Computed values

half-Heusler ScNiSb; PET-OMAD-S (machine-learned potential); compression modulus 108 GPa
Ba4N2ClI in R-3m; GGA-PBEsol; compression modulus 43 GPa
Ti3Cu2 in I4/mmm; HSE; compression modulus 132 GPa
MgRhPtAl in F-43m; GGA-PBEsol; compression modulus 173 GPa